DFT results

formula; symmetry; system; functional; remark; result
monoclinic Hf₃SnSe₈; P2/m; neutral H in an interstitial position (Hᵢ), supercell of 24 atoms; LDA; -; calculated energy gap between occupied and unoccupied states 0.000 eV
monoclinic In₇GaAs₆Sb₂; Pm; neutral O in an interstitial position (Oᵢ), supercell of 32 atoms; LDA; -; calculated energy gap between occupied and unoccupied states 0.000 eV
triclinic Ga₈Te₄Se₃S; P1; -; PBEsol+D3(BJ); -; calculated energy gap between occupied and unoccupied states 0.143 eV
cubic TiS₂; Fd3̄m; Hf dopant on a Ti site (Hf_Ti), 1-in-16 replacement; mBEEF; -; calculated energy gap between occupied and unoccupied states 0.028 eV
Cd4Zn2S5Te; P1; N substituting for S (site 5 of 5), 1 in 10; optB86b-vdW; -; calculated energy gap between occupied and unoccupied states 0.000 eV
delafossite AgInO₂; -; Cr dopant on an Ag site (Cr_Ag), with 14.3% chromium; PBEsol; doubtful: the moment doesn't fit the electron count, so bands are partly filled on this k-mesh; calculated energy gap between occupied and unoccupied states 0.000 eV
MoTlOI4; P1; neutral I vacancy (site 2 of 2), 28-atom cell; LDA; "not the ground state; doubtful: the moment doesn't fit the electron count, so bands are partly filled on this k-mesh"; calculated energy gap between occupied and unoccupied states 0.000 eV
Ge4SSe3; Pm; Ga substituting for Ge (site 3 of 4), 25% Ga; r2SCAN+rVV10; doubtful: two programs disagree under rev-vdW-DF2; calculated energy gap between occupied and unoccupied states 0.000 eV
rhombohedral HgAsP; R3m; Sb dopant on a P site (Sb_P), 1-in-16 replacement; rev-vdW-DF2; -; calculated energy gap between occupied and unoccupied states 0.000 eV
cubic Sc₂Pd; Fd3̄m; Mg dopant on a Sc site (Mg_Sc) (14-fold site), 1-in-16 replacement; HSE06; -; calculated energy gap between occupied and unoccupied states 0.000 eV
Ge13SiC2; P1; As substituting for Ge (site 2 of 13), 1 in 26; HSE06; -; calculated energy gap between occupied and unoccupied states 0.000 eV
cubic ThRu₄P₁₂; Im3̄; As dopant on a P site (As_P), 1-in-24 replacement; HSE12s; -; calculated energy gap between occupied and unoccupied states 0.149 eV
tetragonal Bi₂CuO₄; P4/ncc; Mo dopant on a Bi site (Mo_Bi), 1-in-8 replacement; r2SCAN; not the ground state; calculated energy gap between occupied and unoccupied states 0.000 eV
monoclinic In₆P₄AsSb; C2; neutral vacancy on the P sublattice (V_P) (site 4 of 4), supercell of 36 atoms; PBEsol; -; calculated energy gap between occupied and unoccupied states 0.000 eV
monoclinic ZnV₂O₆; C2; Mg dopant on a vanadium site (Mg_V), 1-in-8 replacement; HSE06; -; "calculated energy gap between occupied and unoccupied states 1.452 eV; M_tot per cell 3 μ_B; maximum local spin moment 1.041 μ_B"
6H-SiC; -; Mo dopant on a Si site (Mo_Si) (site 1 of 3), with 16.7% molybdenum; optB86b-vdW; -; calculated energy gap between occupied and unoccupied states 0.000 eV
rhombohedral KAlC₂O₆; R3̄; N dopant on an O site (N_O), with 4.17% nitrogen; r2SCAN+D4; -; calculated energy gap between occupied and unoccupied states 2.579 eV
hexagonal InGaSTe; P6̄m2; I dopant on a Te site (I_Te), 1-in-8 replacement; rVV10; -; calculated energy gap between occupied and unoccupied states 0.000 eV
monoclinic Pb₆CdSnS₈; P2/m; neutral Sn interstitial (Snᵢ), supercell of 32 atoms; r2SCAN; -; calculated energy gap between occupied and unoccupied states 0.000 eV
M'-GdTaO₄; -; Co dopant on a Ta site (Co_Ta), 1-in-4 replacement; HSE06; -; "calculated energy gap between occupied and unoccupied states 2.000 eV; M_tot per cell 30 μ_B; maximum local spin moment 6.936 μ_B"
wurtzite InAs; -; -; vdW-DF3-opt2; -; calculated energy gap between occupied and unoccupied states 0.000 eV
rhombohedral InGa₃N₂As₂; R3m; -; HISS; -; calculated energy gap between occupied and unoccupied states 0.000 eV
elpasolite Cs₂NaSbCl₆; -; neutral Li in an interstitial position (Liᵢ), supercell of 30 atoms; r2SCAN+D3(BJ)-ATM; -; calculated energy gap between occupied and unoccupied states 1.363 eV
FeZrBr6; C2/m; -; r2SCAN0; -; "calculated energy gap between occupied and unoccupied states 4.313 eV; maximum local spin moment 3.743 μ_B"